Within PBEsol, Sn$_2$CGe (P3m1) is found to have an electronic DOS in a window of about ±0.2 eV centered on the Fermi energy of 0.365 states/eV per atom.